formula; symmetry; functional; volume [Å³ per atom]
Sc6IrTe2; P-62m; r²SCAN; 22.2
Ta2S5; C2/c; r²SCAN; 22.0
Ti2ZnAl3; Cmmm; PBEsol; 15.3
MgCdS2; Pmmn; HSE06; 19.0